Crystal; Symmetry; System; Theory; Remark; Result; measured
MoHf2S6; R-3; -; r²SCAN-L; -; magnetic moment 0.22 μ_B/atom; -
B7AlN8; P3m1, #156; -; HSE06; -; theoretical VBM–CBM gap 4.54 eV; -
Ta2AlC; R-3m, #166; -; PBEsol; -; bulk elastic modulus 194 GPa; Ta2AlC (MAX 211): bulk modulus = 251 GPa (anvil cell compression)
CaMgLa2; Fm-3m, #225; -; MACE-MPA-0 (machine-learned potential); without LO-TO splitting; highest phonon wavenumber at q = 0 (without LO–TO splitting) 175 1/cm; -
K2PdH6; Fm-3m, #225; -; r2SCAN; -; volume 14.9 A^3/atom; -
GeSi3O8; C2/m; -; PET-OMAD-S (machine-learned potential); -; "lattice thermal conductivity (κ_xx + κ_yy + κ_zz)/3 at 300 K 40.62 W/m·K; lattice thermal conductivity (κ_xx + κ_yy + κ_zz)/3 at 300 K with one isotope per element 42.31 W/m·K"; -
Y2B; R-3m, #166; at the lattice parameters of Y2C; LAK; -; "near-Fermi-level density of states (DOS, window half-width ≈ 0.2 eV) 1.395 states/eV per atom; avg. Fermi velocity v_F 2.041 10⁵ m/s"; -
MoN2; P63/mmc; at 7.5 GPa; DD-RSH-CAM; -; theoretical VBM–CBM gap 1.48 eV; -